First-principles data

Task: estimate the PBE+U result for Mg3Ni4O8 (space group R-3m, #166).
Answer: volume 10 Å³/atom